{"formula": "the aqueous equilibrium [TiO(H2O)5]²⁺ + C3H4O4 ⇌ [TiO(C3H4O4)(H2O)4]²⁺ + H2O", "case": "ligand, in any protonation state: malonate", "xc": "ωB97M-V/C-PCM//B3LYP-D4 with no outer waters", "remark": "not checked against measurements, and ωB97M-V/SMD's mean absolute error on binding constants is 8.1 log units", "log10 of the equilibrium constant at 25 °C": -2.4}